When the (001) surface of Y₃Te₂Se [I4/mmm] (t_film = 9.1 Å) is calculated with DFT (PBEsol), the calculated bandgap energy is 0.0 eV.